AMSET (r2SCAN's bands fitted to HSE06's, with spin-orbit coupling) run on Li2MgS2 in P-3m1, temperature: 300, bands: hse06, carriers: holes, doping: 19 finished: p-type Seebeck coefficient S (10¹⁹ cm⁻³, 300 K, AMSET) = 272 μV K⁻¹, AMSET-calculated p-type power factor maximized over carrier concentration at room temperature = 5.6 μW/(cm K²), p-type zT_max at room temperature for an assumed κ_lat = 0.14
AMSET without the carriers' screening of phonons (r2SCAN's bands fitted to HSE06's, with spin-orbit coupling) run on RhLiSeS in P3m1, temperature: 300, bands: hse06, carriers: holes, doping: 19 finished: p-type Seebeck coefficient S (10¹⁹ cm⁻³, 300 K, AMSET) = 503 μV K⁻¹
AMSET without the carriers' screening of phonons (r2SCAN's bands fitted to HSE06's, with spin-orbit coupling) run on CoLiS2 in P-3m1, temperature: 300, bands: hse06, carriers: holes, doping: 19 finished: p-type Seebeck coefficient S (10¹⁹ cm⁻³, 300 K, AMSET) = 413 μV K⁻¹